Calculated properties

orthorhombic CsIn3Br4 in Cmmm; r2SCAN+SOC; E_form: -1.11 eV/atom
BiSe2S3F in P1; HSE06+D3(BJ); E_form: -0.46 eV/atom
cubic ZrAuZn2 in F-43m; PBEsol; E_form: -0.37 eV/atom
NaNO2 in Imm2; PBEsol; E_form: -0.95 eV/atom; vs lab value: formation enthalpy = -359 kJ/mol (rhombic, 298 K)
cubic ZnY2O4 in Fd-3m; MACE-MPA-0 (machine-learned potential); E_form: -2.94 eV/atom
Heusler MgNi2In; LDA (remark: doubtful: it includes the strain energy of another functional's geometry); E_form: -0.23 eV/atom
LaAlF6 in Fm-3m; LAK; E_form: -4.20 eV/atom
rhombohedral Y2ZnPd3 in R-3m; HSE06; E_form: -0.89 eV/atom
tetragonal InGa2AsBi2 in I-4m2; PET-MAD-S 1.6 (machine-learned potential); E_form: -0.11 eV/atom
monoclinic sodium triniobate in C2/c; r2SCAN+D3(BJ)-ATM (remark: doubtful: it includes the strain energy of another functional's geometry); E_form: -2.86 eV/atom
SrCdSn in P63mc; r²SCAN; E_form: -0.63 eV/atom
tetragonal NiAg4 in I4/m; PET-OMat-S (machine-learned potential); E_form: 0.13 eV/atom
LaNbS4 in P2/c; OFR2; E_form: -1.58 eV/atom
monoclinic SnTiSi2O7 in C2; RPA@r2SCAN; E_form: -2.69 eV/atom
rhombohedral SrGeF in R-3m; HSE06; E_form: -2.26 eV/atom
MgIn2ZrN4 in I-42m; r²SCAN; E_form: -0.75 eV/atom
tetragonal Ca3BN3 in P4/mmm; r²SCAN; E_form: -1.27 eV/atom
In2SnTe3S2 in P1; r²SCAN; E_form: -0.36 eV/atom
trigonal InB2P2Sb in P3m1; r²SCAN; E_form: 0.17 eV/atom
cubic LaYGaZn in F-43m; OFR2; E_form: -0.48 eV/atom
rhombohedral CoPtGe2Si2 in R-3m; r2SCAN+rVV10; E_form: -0.29 eV/atom
tetragonal TiV2Ir in P4_2/mmc; PBEsol; E_form: -0.53 eV/atom
tetragonal RhCd2 in P4/mmm; AM05; E_form: -0.08 eV/atom
tetragonal Nb2PtPd in I4/mmm; PBEsol; E_form: -0.51 eV/atom